Calculations on a vacancy of O next to interstitial H in HfZrO4 in Pc (polar orthorhombic phase, Hf and Zr in alternate (001) planes, charge -3, at a 3-fold site of O, C1 symmetry, local vibrational mode: the 3rd highest of 3) with HSE06 at r2SCAN's lattice (remark: may lie within the host's longitudinal optical band) yield a harmonic wavenumber (96-site cell, one k-point) of 806 cm-1.
Calculations on the band of the antisymmetric N-C stretch of CH3 bonded to N (mixed with the skeletal bend at Hf bonded to three N and O; 3 modes per cell) at the reacting site after the step O-H* + Hf(NMe2)4 → O-Hf(NMe2)3* + HNMe2 on Ge(100)-(2×1) with coadsorbed OH and H (one pair per dimer, all OH along one edge of the dimer row) (cell area 1.3 nm²) with r2SCAN+rVV10 (remark: the product may have lower forms) yield a harmonic wavenumber (intensity-weighted mean) of 1174 cm-1.
With PBEsol at r2SCAN's lattice, we obtain for a Cl-for-C substitution paired with a H interstitial defect in 4H-SiC in P6₃mc (4H polytype, charge +2, Cs symmetry, local vibrational mode: the 3rd highest of 3, a bend or wag of H across its bond to Si) (remark: the structure may be metastable in r2SCAN) a harmonic wavenumber of 1228 cm-1.
With r2SCAN+rVV10, we obtain for a gain peak (mostly the symmetric C-H stretch of CH3 bonded to O) in the infrared difference spectrum (after less before, reacting groups only, field normal to the surface, 20 cm-1 line width) of the step Si-H* + Si(nPr)(OMe)3 → Si-Si(nPr)(OMe)2* + MeOH on hydrogen-terminated silicon (100)-(2×1) with one hydrogen atom at each end of every dimer (cell area 1.2 nm²) (remark: the product may have lower forms) a harmonic wavenumber of 2986 cm-1.